Computed values

chalcopyrite BeSiAs2 in I-42d by r²SCAN => net magnetic moment 0.00 μB per atom
RbPt2 in Fd-3m, (100) surface by PBE => work function 3.05 eV
YAgS2 in Pnma by HSE06 => theoretical band gap 3.18 eV
CeRh2Si2 in I4/mmm by PBE => formation energy -1.06 eV per atom